Computed values

formula & space group & theory & remark & volume per atom [A^3/atom] \\
\hline
MnFe6Al5 & Cmmm & r2SCAN & doubtful: it relaxed to a cell whose proportions differ from the given one's by over 8% & 13 \\